DFT results

DFT (r2SCAN) gives recoil-free γ-ray resonance absorption by tin-119 in SnIn2ZnO6 (space group R3, #146) a δ(Sn) relative to CaSnO3 or SnO2 of 0.24 mm/s, a QS(Sn) of -0.27 mm/s, a zz component of the Sn electric-field-gradient tensor in its principal axis system of 3.23 ×10²¹ V/m² and an electric field gradient asymmetry η at the tin nucleus of 0.00. DFT (r2SCAN) predicts that recoil-free γ-ray resonance absorption by tin-119 in SnPt2Er (space group P6_3/mmc, #194) has a δ(Sn) relative to CaSnO3 or SnO2 of 1.48 mm/s, a QS(Sn) of -1.46 mm/s, a zz component of the Sn electric-field-gradient tensor in its principal axis system of 17.6 ×10²¹ V/m² and an electric field gradient asymmetry η at the tin nucleus of 0.00. r2SCAN+rVV10 predicts that recoil-free γ-ray resonance absorption by tin-119 in BiSn2La6Te3 (space group C2/m, #12) has a δ(Sn) relative to CaSnO3 or SnO2 of 1.97 mm/s, a QS(Sn) of -0.13 mm/s, a zz component of the Sn electric-field-gradient tensor in its principal axis system of 1.62 ×10²¹ V/m² and an electric field gradient asymmetry η at the tin nucleus of 0.10. DFT (r2SCAN) predicts that recoil-free γ-ray resonance absorption by tin-119 in Sn2ZnNi4Y (space group R-3m, #166) has a δ(Sn) relative to CaSnO3 or SnO2 of 1.49 mm/s, a QS(Sn) of -0.82 mm/s, a zz component of the Sn electric-field-gradient tensor in its principal axis system of 9.87 ×10²¹ V/m² and an electric field gradient asymmetry η at the tin nucleus of 0.00. DFT (r2SCAN) predicts that recoil-free γ-ray resonance absorption by tin-119 in SnZn2Ir2RhY3 (space group Amm2, #38) has a δ(Sn) relative to CaSnO3 or SnO2 of 1.71 mm/s, a QS(Sn) of -0.17 mm/s, a zz component of the Sn electric-field-gradient tensor in its principal axis system of 2.00 ×10²¹ V/m² and an electric field gradient asymmetry η at the tin nucleus of 0.30. DFT (r2SCAN) predicts that recoil-free γ-ray resonance absorption by tin-119 in SnAu2Ba2 (space group C2/c, #15) has a δ(Sn) relative to CaSnO3 or SnO2 of 1.97 mm/s, a QS(Sn) of -0.94 mm/s, a zz component of the Sn electric-field-gradient tensor in its principal axis system of 11.2 ×10²¹ V/m² and an electric field gradient asymmetry η at the tin nucleus of 0.29. DFT (r2SCAN) gives recoil-free γ-ray resonance absorption by tin-119 in Sn2RuY6 (space group P-62m, #189) a δ(Sn) relative to CaSnO3 or SnO2 of 1.76 mm/s, a QS(Sn) of -0.06 mm/s, a zz component of the Sn electric-field-gradient tensor in its principal axis system of 0.76 ×10²¹ V/m² and an electric field gradient asymmetry η at the tin nucleus of 0.00. DFT (r2SCAN) predicts that recoil-free γ-ray resonance absorption by tin-119 in SnRh4La2As3 (space group P-4m2, #115) has a δ(Sn) relative to CaSnO3 or SnO2 of 1.84 mm/s, a QS(Sn) of 1.53 mm/s, a zz component of the Sn electric-field-gradient tensor in its principal axis system of -18.4 ×10²¹ V/m² and an electric field gradient asymmetry η at the tin nucleus of 0.00. DFT (r2SCAN) predicts that recoil-free γ-ray resonance absorption by tin-119 in SnGaIr2Sr (space group P4/nmm, #129) has a δ(Sn) relative to CaSnO3 or SnO2 of 1.52 mm/s, a QS(Sn) of 0.41 mm/s, a zz component of the Sn electric-field-gradient tensor in its principal axis system of -4.94 ×10²¹ V/m² and an electric field gradient asymmetry η at the tin nucleus of 0.00. DFT (r2SCAN) predicts that recoil-free γ-ray resonance absorption by tin-119 in SnZn2Pd4Hf (space group P4/mmm, #123) has a δ(Sn) relative to CaSnO3 or SnO2 of 1.44 mm/s, a QS(Sn) of -0.23 mm/s, a zz component of the Sn electric-field-gradient tensor in its principal axis system of 2.80 ×10²¹ V/m² and an electric field gradient asymmetry η at the tin nucleus of 0.00. DFT (r2SCAN) predicts that the 119Sn Mössbauer spectrum of Ca2SnO2S2 (space group C2/m) has a δ(Sn) relative to CaSnO3 or SnO2 of 0.71 mm/s, a QS(Sn) of 1.71 mm/s, a zz component of the Sn electric-field-gradient tensor in its principal axis system of -20.7 ×10²¹ V/m² and an electric field gradient asymmetry η at the tin nucleus of 0.04. r2SCAN+rVV10 gives recoil-free γ-ray resonance absorption by tin-119 in SnHf2Na2Te6 (space group C2/m, #12) a δ(Sn) relative to CaSnO3 or SnO2 of 3.60 mm/s, a QS(Sn) of 0.34 mm/s, a zz component of the Sn electric-field-gradient tensor in its principal axis system of -4.03 ×10²¹ V/m² and an electric field gradient asymmetry η at the tin nucleus of 0.33. r2SCAN+rVV10 gives recoil-free γ-ray resonance absorption by tin-119 in SnBeK2Se4 (space group I-4, #82) a δ(Sn) relative to CaSnO3 or SnO2 of 1.62 mm/s, a QS(Sn) of -0.50 mm/s, a zz component of the Sn electric-field-gradient tensor in its principal axis system of 6.04 ×10²¹ V/m² and an electric field gradient asymmetry η at the tin nucleus of 0.00. DFT (r2SCAN) predicts that recoil-free γ-ray resonance absorption by tin-119 in SnMgBa (space group P4/nmm, #129) has a δ(Sn) relative to CaSnO3 or SnO2 of 1.86 mm/s, a QS(Sn) of -0.28 mm/s, a zz component of the Sn electric-field-gradient tensor in its principal axis system of 3.42 ×10²¹ V/m² and an electric field gradient asymmetry η at the tin nucleus of 0.00. DFT (r2SCAN) predicts that recoil-free γ-ray resonance absorption by tin-119 in Sn2Ca3 (space group P4/mbm, #127) has a δ(Sn) relative to CaSnO3 or SnO2 of 1.96 mm/s, a QS(Sn) of 1.28 mm/s, a zz component of the Sn electric-field-gradient tensor in its principal axis system of -13.6 ×10²¹ V/m² and an electric field gradient asymmetry η at the tin nucleus of 0.92. DFT (r2SCAN) gives the 119Sn Mössbauer spectrum of Mg5In2Sn (space group Immm) a δ(Sn) relative to CaSnO3 or SnO2 of 2.18 mm/s, a QS(Sn) of -0.71 mm/s, a zz component of the Sn electric-field-gradient tensor in its principal axis system of 8.56 ×10²¹ V/m² and an electric field gradient asymmetry η at the tin nucleus of 0.09. DFT (r2SCAN) gives recoil-free γ-ray resonance absorption by tin-119 in strontium stannate (space group P4/mbm, #127) a δ(Sn) relative to CaSnO3 or SnO2 of 0.01 mm/s, a QS(Sn) of -0.15 mm/s, a zz component of the Sn electric-field-gradient tensor in its principal axis system of 1.79 ×10²¹ V/m² and an electric field gradient asymmetry η at the tin nucleus of 0.00. DFT (r2SCAN) predicts that recoil-free γ-ray resonance absorption by tin-119 in SnSr2 (space group Pnma, #62) has a δ(Sn) relative to CaSnO3 or SnO2 of 1.85 mm/s, a QS(Sn) of -0.16 mm/s, a zz component of the Sn electric-field-gradient tensor in its principal axis system of 1.88 ×10²¹ V/m² and an electric field gradient asymmetry η at the tin nucleus of 0.41. r2SCAN+rVV10 predicts that the 119Sn Mössbauer spectrum of Y4SnSb2Se (space group P2/m) has a δ(Sn) relative to CaSnO3 or SnO2 of 1.92 mm/s, a QS(Sn) of 0.20 mm/s, a zz component of the Sn electric-field-gradient tensor in its principal axis system of -2.22 ×10²¹ V/m² and an electric field gradient asymmetry η at the tin nucleus of 0.83. DFT (r2SCAN) predicts that recoil-free γ-ray resonance absorption by tin-119 in Sn2Mg2LaCa (space group P-3m1, #164) has a δ(Sn) relative to CaSnO3 or SnO2 of 1.77 mm/s, a QS(Sn) of -0.16 mm/s, a zz component of the Sn electric-field-gradient tensor in its principal axis system of 1.91 ×10²¹ V/m² and an electric field gradient asymmetry η at the tin nucleus of 0.00. r2SCAN+rVV10 predicts that recoil-free γ-ray resonance absorption by tin-119 in VSnTlCl6 (space group P312, #149) has a δ(Sn) relative to CaSnO3 or SnO2 of 4.21 mm/s, a QS(Sn) of -0.30 mm/s, a zz component of the Sn electric-field-gradient tensor in its principal axis system of 3.64 ×10²¹ V/m² and an electric field gradient asymmetry η at the tin nucleus of 0.00. DFT (r2SCAN) gives the 119Sn Mössbauer spectrum of PdSn (space group P63/mmc) a δ(Sn) relative to CaSnO3 or SnO2 of 1.96 mm/s, a QS(Sn) of -0.58 mm/s, a zz component of the Sn electric-field-gradient tensor in its principal axis system of 6.97 ×10²¹ V/m² and an electric field gradient asymmetry η at the tin nucleus of 0.00. r2SCAN+rVV10 gives recoil-free γ-ray resonance absorption by tin-119 in Sn4BiSe5 (space group I4, #79) a δ(Sn) relative to CaSnO3 or SnO2 of 3.62 mm/s, a QS(Sn) of 0.27 mm/s, a zz component of the Sn electric-field-gradient tensor in its principal axis system of -3.26 ×10²¹ V/m² and an electric field gradient asymmetry η at the tin nucleus of 0.19. r2SCAN+rVV10 gives recoil-free γ-ray resonance absorption by tin-119 in SnTl2S3 (space group P-1, #2) a δ(Sn) relative to CaSnO3 or SnO2 of 1.36 mm/s, a QS(Sn) of -1.09 mm/s, a zz component of the Sn electric-field-gradient tensor in its principal axis system of 11.7 ×10²¹ V/m² and an electric field gradient asymmetry η at the tin nucleus of 0.90. DFT (r2SCAN) predicts that recoil-free γ-ray resonance absorption by tin-119 in SnPd4Y (space group C2/m, #12) has a δ(Sn) relative to CaSnO3 or SnO2 of 1.55 mm/s, a QS(Sn) of 0.75 mm/s, a zz component of the Sn electric-field-gradient tensor in its principal axis system of -8.91 ×10²¹ V/m² and an electric field gradient asymmetry η at the tin nucleus of 0.31. DFT (r2SCAN) gives recoil-free γ-ray resonance absorption by tin-119 in Sn2AuBa6 (space group P2_1/c, #14) a δ(Sn) relative to CaSnO3 or SnO2 of 2.01 mm/s, a QS(Sn) of 0.55 mm/s, a zz component of the Sn electric-field-gradient tensor in its principal axis system of -6.27 ×10²¹ V/m² and an electric field gradient asymmetry η at the tin nucleus of 0.57. r2SCAN+rVV10 predicts that recoil-free γ-ray resonance absorption by tin-119 in SnYSe (space group I4/mmm, #139) has a δ(Sn) relative to CaSnO3 or SnO2 of 2.06 mm/s, a QS(Sn) of 1.46 mm/s, a zz component of the Sn electric-field-gradient tensor in its principal axis system of -17.2 ×10²¹ V/m² and an electric field gradient asymmetry η at the tin nucleus of 0.39. r2SCAN+rVV10 predicts that the 119Sn Mössbauer spectrum of SnP2Se6 (space group R3) has a δ(Sn) relative to CaSnO3 or SnO2 of 1.54 mm/s, a QS(Sn) of 0.08 mm/s, a zz component of the Sn electric-field-gradient tensor in its principal axis system of -1.02 ×10²¹ V/m² and an electric field gradient asymmetry η at the tin nucleus of 0.00. DFT (r2SCAN) predicts that recoil-free γ-ray resonance absorption by tin-119 in Sn2Fe10NiBa2O22 (space group P-3m1, #164) has a δ(Sn) relative to CaSnO3 or SnO2 of 0.15 mm/s, a QS(Sn) of -0.11 mm/s, a zz component of the Sn electric-field-gradient tensor in its principal axis system of 1.30 ×10²¹ V/m² and an electric field gradient asymmetry η at the tin nucleus of 0.00. r2SCAN+rVV10 predicts that the 119Sn Mössbauer spectrum of GdCuSnTe3 (space group Cmcm) has a δ(Sn) relative to CaSnO3 or SnO2 of 3.73 mm/s, a QS(Sn) of 0.42 mm/s, a zz component of the Sn electric-field-gradient tensor in its principal axis system of -4.80 ×10²¹ V/m² and an electric field gradient asymmetry η at the tin nucleus of 0.55. DFT (r2SCAN) predicts that recoil-free γ-ray resonance absorption by tin-119 in SnCu2Y2 (space group P4/mbm, #127) has a δ(Sn) relative to CaSnO3 or SnO2 of 1.76 mm/s, a QS(Sn) of -0.53 mm/s, a zz component of the Sn electric-field-gradient tensor in its principal axis system of 6.38 ×10²¹ V/m² and an electric field gradient asymmetry η at the tin nucleus of 0.00. DFT (r2SCAN) predicts that recoil-free γ-ray resonance absorption by tin-119 in SnMn4Ti5 (space group P4/mmm, #123) has a δ(Sn) relative to CaSnO3 or SnO2 of 1.74 mm/s, a QS(Sn) of 0.66 mm/s, a zz component of the Sn electric-field-gradient tensor in its principal axis system of -7.90 ×10²¹ V/m² and an electric field gradient asymmetry η at the tin nucleus of 0.00.